MgTe/CdTe on MgTe(110) was studied in HSE06+SOC, where its electron barrier from the first layer into the second equals -0.971 eV, its hole barrier from the first layer into the second equals -0.775 eV, its calculated first layer's gap equals 3.01 eV and its calculated second layer's gap equals 1.26 eV. In0.0625Al0.875Ga0.0625Sb/InAs0.625Sb0.375 on InAs0.9375Sb0.0625(001) was studied in HSE06+SOC (remark: a layer has next to no gap), where its electron barrier from the first layer into the second equals -1.22 eV, its hole barrier from the first layer into the second equals -0.135 eV, its calculated first layer's gap equals 1.38 eV and its calculated second layer's gap equals 0.0220 eV.